Computed values

| Formula | Symmetry | System | Theory | Remark | Result |
|---|---|---|---|---|---|
| 2H-MoS2 (P63/mmc) containing 2.3×10²¹ cm⁻³ substitutional I_S defects (6.25% of S sites) | - | bulk layered crystal, periodic array of neutral dopants, at the undoped r2SCAN+rVV10 lattice, no spin-orbit coupling | HSE06 on r²SCAN+rVV10 geometries | not checked against measurements | height of the Fermi level above the conduction band bottom for rigid-band doping of the pure crystal to the same free-electron density 0.186 eV; density of states at the Fermi energy for a rigid-band model of the pristine host with equal electron density 1.8e+22 per eV per cm³ |
| grain boundary diffusion of B along the Σ5 (210)[001] symmetric tilt grain boundary in fcc Rh | - | - | GGA-PBEsol | the same calculation in r2SCAN missed its lab check | B_i migration barrier, [001] direction 1.46 eV; B_i migration barrier, [1-20] direction 1.96 eV |
| ferroelectric orthorhombic hafnium oxide | - | La_Hf-Ta_Hf associate, charge -1, spin 1/2, about C1 symmetry, nucleus: La with 8 O at 2.21 to 2.89 Å, part of the defect, 3.57 Å from the atom with the most spin | PBEsol on HSE06 geometries | the electron may be partly the host's own | atomic spin population (Voronoi partitioning) 0.027 electrons |
| bixbyite indium oxide | - | N_O-Zn_In associate, charge +1, spin 1/2, on the In site with 6 O at a mean 2.19 Å, about C1 symmetry, nucleus: O with 1 N at 1.37 Å, 1 Zn at 2.15 Å and 1 In at 2.49 Å, 1.37 Å from the atom with the most spin | r²SCAN on HSE06 geometries | in a test radical the isotropic part was over 25% off the all-electron value | ¹⁷O hyperfine coupling (Axx + Ayy + Azz)/3 -44.2 MHz; anisotropic part b of the ¹⁷O hyperfine interaction (A∥ = a_iso + 2b) -42.8 MHz |
| HfZrO4 | Pc | C on O's site next to Si on Hf's site, polar orthorhombic phase, Hf and Zr in alternate (001) planes, charge +1, spin 1/2, on the O site with 2 Hf and 1 Zr at a mean 2.11 Å, about C1 symmetry, nucleus: Si with 3 O at 1.65 to 1.70 Å and 1 C at 1.85 Å, part of the defect, 1.85 Å from the atom with the most spin | HSE | - | atomic spin population (Voronoi partitioning) 0.028 electrons; s-orbital spin population in the atom's PAW sphere -0.005 electrons; net p-electron spin within the atom's projector augmented-wave sphere 0.001 electrons; d-projected spin magnetization within the atom's PAW sphere 0.011 electrons |
| HfN | Fm-3m | Ir migration by the vacancy mechanism, on Hf's site, paired with a vacancy of Hf, rich limits set by the pure elements or spontaneous vacancies, ignoring other compounds | optB86b-vdW on r²SCAN geometries | the same calculation in r2SCAN missed its lab check; diffusion in real samples may be far faster | activation energy of diffusion with equilibrium vacancies, Hf-rich 4.39 eV; activation energy of diffusion with equilibrium vacancies, N-rich 2.73 eV |
| cubic Y2O3 | Ia-3 | Zr on Y's site next to a vacancy of O, charge 0, spin 1/2, on the Y site with 6 O at a mean 2.28 Å, about C1 symmetry, nucleus: O with 1 Zr at 2.14 Å and 3 Y at 2.24 to 2.30 Å, 2.14 Å from the atom with the most spin | HSE | the sign means little, as η is near 1 | electric quadrupole interaction constant eQV_zz/h of O-17 -1.29 MHz; η 0.93 |
| rutile titanium dioxide | #136 | Ga_Ti-V_O associate, charge +2, spin 1/2, about C1 symmetry, nucleus: Ti with 6 O at 1.87 to 2.14 Å, 2.14 Å from the atom with the most spin | DD-PBE0 on HSE06 geometries | - | isotropic hyperfine parameter a for ⁴⁷Ti 2.61 MHz; ⁴⁷Ti anisotropic hyperfine coupling b (A∥ = a + 2b) -0.17 MHz; ⁴⁷Ti QCC -21.2 MHz; atomic spin population (Voronoi partitioning) -0.021 electrons |
| bare (10-10) face of AlN | - | F atom (bonded to C; one of 2 alike) of intact adsorbed CF2, coverage 1.08 per nm² | r²SCAN+rVV10 | at best metastable, as a reacted form is lower | F-C bond distance 1.39 Å; height h above the top non-H atom of the adsorbate-free slab 2.0 Å |
| Al3Hf | #139 | 0.2 at.% excess Hf, D022 structure | RPBE + transition-state theory with r²SCAN vibrations | the same calculation in r2SCAN missed its lab check on diffusion in compounds; a lower path may exist | Ea(Hf, ∥ c, 300 °C) for net transport, non-tracer 3.01 eV; base-10 logarithm of the net-transport diffusion coefficient of hafnium along [001], as distinct from its tracer value, in cm²/s at 100 °C -43.4; base-10 logarithm of the net-transport diffusion coefficient of hafnium along [001], as distinct from its tracer value, in cm²/s at 300 °C -29.2; base-10 logarithm of the net-transport diffusion coefficient of hafnium along [001], as distinct from its tracer value, in cm²/s at 400 °C -25.3 |
| amorphous mixed oxide of indium, gallium and zinc in the atomic proportions 1:3:6 | - | Zn atom (bonded to 4 O; 3.01 Å from the defect) at interstitial H (charge -1; as a hydroxyl; nearest metals Zn at 2.4 Å, In at 2.6 Å, Ga at 2.6 Å, Ga at 2.6 Å and Zn at 2.7 Å) | HSE06 on r²SCAN geometries | such values missed their lab check; a learned potential made the glass; metals trap two of the electrons, and in HSE06 such forms are almost never as stable as charge +1 | ⁶⁷Zn NQCC (C_Q) 19.0 MHz |
| SiFI3* → SiFI2* + I* on the Mo/Si-terminated (110) surface of tetragonal MoSi2 | - | - | RPBE//rev-vdW-DF2 | not checked against measurements | surface reaction energy ΔE, each adsorbate in its own cell -0.73 eV |
| hexagonal germanium dioxide | - | Y_Ge-V_O associate, charge 0, spin 1/2, about C1 symmetry, nucleus: Y with 6 O at 2.07 to 3.01 Å, part of the defect, 3.47 Å from the atom with the most spin | HSE | this charge is never the stable one | atomic spin population (Voronoi partitioning) 0.002 electrons; s-orbital spin population in the atom's PAW sphere 0.001 electrons; net p-electron spin within the atom's projector augmented-wave sphere 0.001 electrons; d-projected spin magnetization within the atom's PAW sphere 0.001 electrons |
| bare germanium (001) wafer surface, 2×1 reconstructed | - | neutral Te atom on Ge's site, 1.28 nm² cell | rev-vdW-DF2//r²SCAN+rVV10 | r2SCAN+rVV10 missed its lab check; may include the trapping of the dopant's carrier | segregation energy from the ninth to the second atomic layer, negative if favourable -1.48 eV; E_seg(9→3), site below a dimer row, negative = favourable -0.97 eV; energy of the atom in the fourth layer between the dimer rows relative to the ninth layer -0.57 eV; sixth-layer segregation energy, referenced to the ninth layer, negative if favourable -0.29 eV |
| InAs (110) surface, no adsorbates | - | etch step (*As)(*Br)InBr2 → the surface without it + InBr3(g) (InBr3 leaving; once the site has reacted with 3 Br2), 1.57 nm² cell | ωB97M-V//r²SCAN+rVV10 | not checked against measurements; a lower path may exist; no saddle was found | reaction barrier 1.42 eV |
| Al3Sc (scandium trialuminide) | #221 | hafnium atoms randomly occupying scandium lattice sites, 2.9 per 100 lattice sites, or 12% of the Sc sites | GGA-PBEsol | - | minimum interatomic distance r_min for Hf-Hf pairs 4.05 Å; smallest separation between any hafnium atom and its nearest scandium neighbour 4.06 Å; smallest separation between any hafnium atom and its nearest aluminum neighbour 2.87 Å; minimum interatomic distance r_min for Sc-Sc pairs 4.06 Å; smallest separation between any scandium atom and its nearest aluminum neighbour 2.87 Å; minimum interatomic distance r_min for Al-Al pairs 2.86 Å |
| the aqueous cleavage of the Ge-N bond of GeF3-NH2 (a cluster model of the oxidised surface of a nitride of Ge) by HCl | - | 3 further explicit waters, etchant at 1 mol/L, its parts already together, associative path | ωB97M-V/SMD//B3LYP-D4 | this method missed its lab check | ΔGPC relative to isolated reactants (T = 25 °C) -85.3 kJ mol⁻¹ |
| hexagonal La2O3 | P-3m1 | Ge on La's site next to Hf on La's site, in its lowest form at each charge | DD-r²SCAN | not checked against measurements | lowest eigenvalue of the elastic dipole tensor in charge state +2, with the Fermi level at the VBM (positive for lattice expansion) -21.2 eV; P2 (principal elastic dipole components ordered P1 ≤ P2 ≤ P3, positive = expansive), q = +2, EF = E_VBM -17.3 eV; maximum eigenvalue of the elastic dipole tensor Pij for q = +2 and EF = E_VBM (positive = expansive) 3.5 eV |
| Ga2O3 in the amorphous phase | - | Ga atom (bonded to 4 O at 1.79 to 1.93 Å) (the lower in coupling of 2 such), defect-free, quenched sample 6 | HSE06 on r²SCAN geometries | such values missed their lab check; a learned potential made the glass | ⁷¹Ga C_Q -31.4 MHz |
| amorphous Si3N4 with surface NH2 (4.3 nm⁻²) and NH (4.3 nm⁻²) | - | band of the N-H stretch of hydrogen-bonded NH bonded to two Si (one mode per cell) at the reacting site before the step N-H* + Hf(NMe2)4 → N-Hf(NMe2)3* + HNMe2, 1.2 nm² cell | GGA-PBEsol | not checked against measurements; one small patch, and a learned potential made the glass; rough, from few k-points | sum of the two in-plane components of the infrared intensity per cell 770 km/mol |
| the gas-phase protolysis HfH3F + H2 → HfH4 + HF | - | - | collision-limit rate theory on PBE0-D3(BJ)//ωB97X-D3(BJ) | the same calculation in ωB97M-V missed its lab check on rates; no saddle was found, and the real rate may be far lower | log10 of the upper-bound bimolecular rate constant in cm³/(molecule·s) at 100 °C (high-pressure limit) -42.0; log10 of the upper-bound bimolecular rate constant in cm³/(molecule·s) at 200 °C (high-pressure limit) -35.0; log10 of the upper-bound bimolecular rate constant in cm³/(molecule·s) at 300 °C (high-pressure limit) -30.4; log10 of the upper-bound bimolecular rate constant in cm³/(molecule·s) at 400 °C (high-pressure limit) -27.2 |
| diamond cubic Si | Fd-3m | Au on Si's site next to Sn on Si's site, charge 0, spin 1/2, about Cs symmetry, nucleus: Si with 4 Si at 2.36 Å, 3.82 Å from the atom with the most spin, mean of 2 alike | DD-PBE0 on HSE06 geometries | the isotropic part lacks core polarization | ²⁹Si a_iso -20.1 MHz; A_dip(²⁹Si) (A∥ = A_iso + 2A_dip) -4.16 MHz |
| O interstitial near the m-HfO2(001)/a-SiO2 interface | - | 5.2 Å into the amorphous SiO2 from interface 2, bonded to 1 O + 2 Si at charge +1, bonded to 2 Si at charge -2 | r²SCAN | one site in one model; the defect moves or rebonds away from this site; not converged with the cell's size; the same calculation in HSE06 missed its lab check | effective correlation energy U (negative for negative-U behavior), charge state -1 -0.91 eV |
| polar orthorhombic (Pca21) Hf0.5Zr0.5O2 with Tm on 6.25% of the cation sites and compensating vacancies on 1.56% of the O sites | - | stress-free, one quasi-random Hf15Zr15Tm2O63 cell | r²SCAN | not checked against measurements | ε∞ (mean) 4.80 |